First-principles data

* cubic Rh5S8Zn in F-43m, no. 216: r2SCAN shifted to the HSE06 gap optical absorption coefficient for vertical transitions at a wavelength of 589 nm 34 per μm, photovoltaic efficiency limit of a 0.5 μm film from direct optical transitions 18.9 %
* CaSc2Se3 in Immm: r2SCAN R(450 nm) 12 %, R(550 nm) 7 %, R(633 nm) 24 %, R(650 nm) 29 %
* orthorhombic MnNaS2 in Pmn21, no. 31: r2SCAN electron m* (∥ a) 0.42 m_e, electron effective mass along b 2.0 m_e, electron m* (∥ c) 21 m_e
* tetragonal MnPdPtZn in I-4m2, no. 119: r2SCAN + SOC magneto-crystalline anisotropy energy density K_MCA 2.47 MJ/m³, anisotropy energy E_ani 0.89 meV per magnetic atom
* tetragonal CoInLa2Sn in P4/mmm, no. 123: r2SCAN shortest Co–In distance 2.48 angstrom, shortest La–Co distance 2.61 angstrom, shortest La–Sn distance 3.60 angstrom
* orthorhombic Ge2YZn2 in Cmcm, no. 63: r2SCAN color coordinate L* 80, a* -1, CIELAB b* 2, CIELAB chroma C* 2
* cubic BaBe13 in Fm-3c, no. 226: r2SCAN volume-normalized absorption cross section of a small nanosphere in water (400–700 nm) 15 μm²/μm³, volume-normalized absorption cross section of a small nanosphere in water (700–1350 nm) 5.3 μm²/μm³
* tetragonal Ag4EuIn8 in I4/mmm, no. 139: r2SCAN ε′(633 nm) -23, imaginary part of the relative permittivity at 633 nm 25
* TaFe2Pd in P4/mmm: r2SCAN + SOC magneto-crystalline anisotropy energy density K_MCA 6.45 MJ/m³, anisotropy energy E_ani 1.1 meV per magnetic atom, anisotropy field Ba 26 T, hardness parameter κ 4.63, BH_max limit 75 kJ/m³, magnetic polarization J (spin only) 0.61 T
* hexagonal Ga3Ni2Sc in P6/mmm, no. 191: r2SCAN color coordinate L* 74, a* 1, CIELAB b* 1, CIELAB chroma C* 1
* rhombohedral Cu6PdPt2 in R-3m, no. 166: r2SCAN nearest-neighbour spacing d(Cu–Cu) 2.38 angstrom, shortest Pd–Pt distance 2.62 angstrom
* Ca3LaZn8 in P3m1: r2SCAN ⟨q_Bader⟩(Ca) 1.29 e, ⟨q_Bader⟩(La) 1.15 e, ⟨q_Bader⟩(Zn) -0.63 e